| Formula | Case | Functional | Remark | Shortest bond from adsorbate Ru to surface Ru [Å] | Minimum adsorbate–surface C–Ru distance [Å] | max. Ru-C bond length (adsorbate) [Å] | Longest C-C bond length in the adsorbate [Å] | d(Ru–H) in the adsorbate [Å] | d(C–H) in the adsorbate [Å] |
|---|---|---|---|---|---|---|---|---|---|
| Ru(C6H6)(chd) adsorbed on Ru(10-15) precovered with 1.2 chd per nm² | 1.69 nm² cell, chd: 1,3-cyclohexadiene | rev-vdW-DF2 | an adsorbate's ring lies on the surface, and has nearly left its metal | 2.66 | 2.11 | 2.43 | 1.54 | 1.82 | 1.15 |